sulfur at the Σ3 (111) coherent twin boundary with a [1-10] tilt axis in fcc rhodium, dopant on Rh site, 3.2 dopant atoms/nm² | r²SCAN | min. S-Rh interatomic distance, d_min 2.31 Å | Bader charge on the sulfur solute -0.34 e | solute-induced expansion normal to the boundary (relative to the clean boundary) 0.06 Å